DFT results

Q: What does DFT (r2SCAN) give for a Ge DB backed by three Ge atoms near the Ge(111)/GeO<sub>2</sub> interface (0.9 Å into the Ge from interface 2, total charge 0, reaction: Ge• + H2 → Ge-H + H) (remark: one path at one site in one model; not checked against measurements)?
A: The total-energy change from separated reactants to separated products is 1.54 eV.

Task: estimate the RPBE result for an O-back-bonded Si dangling bond (two Si neighbours plus one O) near SiO<sub>2</sub> on Si(001), model 3 (0.7 Å into the Si from interface 2, total charge 0, reaction: Si• + H2 → Si-H + H) (remark: one path at one site in one model; the same calculation in HSE06 missed its lab check).
Answer: total-energy change from separated reactants to separated products 1.44 eV

Q: What does r2SCAN+rVV10 give for a Si dangling bond (backed by two Si and one Ge, a centre of the Pb family) near the interface of SiO<sub>2</sub> layer on Si<sub>0.5</sub>Ge<sub>0.5</sub>(001) strained to match silicon in-plane (0.9 Å into the Si0.5Ge0.5 from interface 1, total charge 0, reaction: Si• + HF → Si-F + H) (remark: one path at one site in one model; an end point may not be fully relaxed; not checked against measurements)?
A: The total-energy change from separated reactants to separated products is 0.19 eV.